Within DFT (r2SCAN), Cu interstitial migration in β-gallium oxide (space group C2/m) (path: the lowest for long-range travel along one line, charge +2) (remark: a rival form or path lies close; not checked against measurements) is found to have a migration volume (positive if pressure raises the barrier) of -1.0 Å³.
The band of the symmetric Si-H stretch of SiH3 bonded to Ge (one mode per cell) at the reacting site after the step SiH3CH3(g) → SiH3* + CH3* (at the two atoms of one dimer (bare Ge and bare Ge)) on Si(001)-2×1 with adsorbed H on all spectator sites (A_cell = 2.4 nm²) was studied in r²SCAN+rVV10 (remark: the product may have lower forms), where its mean length of the stretching bonds equals 1.485 Å and its Cartesian force constant between the bond's two atoms (along the bond) equals 16.6 eV/Å².
Pd grown pseudomorphically on Re(0001) (coverage of 1 monolayer) was studied in r²SCAN+rVV10, where its work function equals 4.62 eV, its shortest distance from the first layer to substrate Re equals 2.71 Å, its Bader charge per atom of the first layer equals -0.21 e, its magnitude of the top layer's Hirshfeld spin moment per atom equals 0.00 μB and its top layer's d-band centre relative to the Fermi level equals -2.52 eV.
The reaction Ru(C6H6)(chd·H)* + H2 → RuH(C6H6)* + chd·H2 on methylated amorphous SiO2 (a model of SiOCH), with 2.8 Si-CH3 and 1.4 OH per nm², carrying the product of O-H* + Ru(C6H6)(chd) → O-Ru(C6H6)(chd·H)* (surface cell area 1.45 nm², p = 10 Pa) was studied in transition-state theory on HSE06-D3(BJ)//r²SCAN+rVV10 (remark: not checked against measurements; a lower path may exist; an unconfirmed saddle; one patch of a glass that a learned potential made; the saddle may be that of another motion; the slab may have a lower form; with estimated vibrations), where its log10 of the net rate per site in s⁻¹, ignoring competing reactions (150 °C) equals -12.8, its log10 of the net rate per site in s⁻¹, ignoring competing reactions (250 °C) equals -9.5, its log10 of the net rate per site in s⁻¹, ignoring competing reactions (350 °C) equals -7.3 and its log10 of the net rate per site in s⁻¹, ignoring competing reactions (450 °C) equals -5.6.
NH3 on Cl-precovered Mo(110) (8.9 Cl/nm²) (lateral cell area: 1.12 nm²) was studied in r²SCAN+rVV10//rev-vdW-DF2 (remark: the same calculation in rev-vdW-DF2 missed its lab check on clean surfaces; the layer rearranges into a higher form than its reference, and a lower one may exist), where its adsorption energy (negative if bound) equals -0.36 eV and its change in adsorption energy from the clean surface (positive if weaker) equals 0.86 eV.
Within LAK on r²SCAN geometries, a Zn atom (bonded to 4 O; 3.30 Å from the defect) at an O vacancy holding one H (charge +1; as H on metal; the missing O was bonded to 1 In and 3 Zn; nearest metals Zn at 1.9 Å, Zn at 2.0 Å, Zn at 2.1 Å, Zn at 2.7 Å and In at 3.0 Å) in amorphous In-Zn mixed oxide with a molar In-to-Zn ratio of 1:1 (remark: such values missed their lab check; a learned potential made the glass; includes a lasting rearrangement of the glass; the sign means little, as η is near 1) is found to have a quadrupole coupling C_Q of ⁶⁷Zn of -17.5 MHz.
Within CCSD(T)//ωB97X-D3(BJ), the gas-phase dissociative ionization e⁻ + AlH(OEt) → Al(OEt) + H⁺ + 2 e⁻ (remark: not checked against measurements) is found to have a thermochemical threshold energy at 0 K of 15.02 eV.
The reaction SiMe2(tBu)(NMe2) → C8H20NSi* + H* (by C-H scission, with the H going to the surface's N; SiMe2(tBu)(NMe2) = (tert-butyl)(dimethylamino)dimethylsilane) on clean (100) surface of TiN (slab cell with a surface area of 1.16 nm²) was studied in r²SCAN+rVV10 (remark: this method missed its lab check on barriers), where its activation barrier (from the adsorbed state) equals 1.13 eV and its transition-state energy (relative to the separated reactants) equals 0.03 eV.
Within transition-state theory on optB88-vdW//r²SCAN+rVV10, the reaction benzaldehyde → benzaldehyde* (bound by its C and its O) on amorphous HfO2 surface bearing 6.7 OH groups per nm² (surface cell area 1.19 nm², p = 10 Pa) (remark: r2SCAN+rVV10 missed its lab check on sticking probabilities; one patch of a glass that a learned potential made) is found to have a Arrhenius activation energy of the reaction from the adsorbed state (250 °C) of 0.59 eV, a log10 of the rate constant of the reaction from the adsorbed state in s⁻¹ (250 °C) of 6.6 and a log10 of the forward rate per site in s⁻¹, ignoring the reverse reaction (250 °C) of 4.3.
a pair of neutral Ge and Ta atoms in vacuum (zero of energy at infinitely separated atoms, lowest electronic state obtained) was studied in scalar-relativistic CCSD(T) (remark: not checked against measurements; lacks spin-orbit coupling, which matters here), where its interaction energy (1 Å apart) equals 176.2 eV, its interaction energy (1.1 Å apart) equals 111.1 eV, its interaction energy (1.2 Å apart) equals 70.58 eV, its interaction energy (1.3 Å apart) equals 45.08 eV, its interaction energy (1.4 Å apart) equals 28.87 eV and its interaction energy (1.5 Å apart) equals 18.20 eV.
Te-substituted rutile TiO2 (2 Te_Ti per 8-f.u. cell) (one stress-free SQS cell, Cm symmetry, axes of ideal rutile with a ≤ b, monodomain, T = 0 K, fixed strain) was studied in DFT (LDA) (remark: the same calculation in r2SCAN+rVV10 missed its lab check; the cell is polar, so this may be a frozen ferroelectric's response; undoped rutile TiO2 comes out much too soft), where its mean static permittivity equals 162, its static permittivity along a equals 153, its static permittivity along b equals 153 and its static permittivity along c equals 180.
oxygen atom at a regular site near the amorphous HfO2/amorphous In3GaZn2O8 interface (2.1 Å into the amorphous HfO2 from interface 2, total charge +1, reaction: O-H → H on another O, sought towards the channel's middle) was studied in DFT (r2SCAN) (remark: one path at one site in one model; not checked against measurements), where its reverse barrier equals 0.47 eV.
Within binary-encounter-Bethe (BEB) theory on Hartree-Fock orbitals with an ωB97M-V threshold, gaseous SiClI (name: chloroiodosilylene) (remark: not checked against measurements) is found to have an electron-impact ionization rate coefficient (Maxwellian electrons, kT = 2 eV) of 5.3e-16 m³/s, an electron-impact ionization rate coefficient (Maxwellian electrons, kT = 3 eV) of 3.9e-15 m³/s, an electron-impact ionization rate coefficient (Maxwellian electrons, kT = 5 eV) of 2.2e-14 m³/s and an electron-impact ionization rate coefficient (Maxwellian electrons, kT = 10 eV) of 1e-13 m³/s.
Within optB88-vdW//r²SCAN+rVV10, the reaction [C4H3N]H* + MoCl5 → [C4H3N]MoCl4* + HCl at a full inhibitor layer of pyrrole (bound by pyrrole → C4H4N* + ½ H2; 4.7 per nm²) on bare W(110) (1.48 nm² cell) (remark: not checked against measurements; from a constrained structure, not a true saddle) is found to have a transition-state energy (relative to the separated reactants) of -0.64 eV.
the cleavage of the Si–O bond in the Sn silicate model cluster Si(OH)3-OSn(OH)3 by aqueous H3PO4 (microsolvated by 3 extra waters, 1 mol/L etchant, associative route) was studied in LC-ωPBE-D3(BJ)/SMD//B3LYP-D4 (remark: this method missed its lab check; includes the metal's uptake of water; the metal may hold too few waters; forms with a further bridge, which can be much lower, were left out), where its Gibbs energy of the reactant complex relative to the separated reactants (25 °C) equals -37.9 kJ/mol, its Gibbs energy of the first transition state relative to the separated reactants (Si-O forms, 25 °C) equals -3.2 kJ/mol, its Gibbs energy of the first intermediate relative to the separated reactants (adduct, 25 °C) equals -11.0 kJ/mol, its Gibbs energy of the second transition state relative to the separated reactants (H transfer, 25 °C) equals -4.7 kJ/mol, its Gibbs energy of the second intermediate relative to the separated reactants (adduct, 25 °C) equals -6.5 kJ/mol and its Gibbs energy of the third intermediate relative to the separated reactants (adduct, 25 °C) equals 11.1 kJ/mol.
Within r²SCAN+rVV10, B-doped wurtzite GaN with B on 4.17% of cation sites ((0001) film, +2% biaxial strain, one Ga46B2N48 SQS) (remark: not checked against measurements) is found to have a longitudinal sound speed along c at open circuit of 8.04 km/s.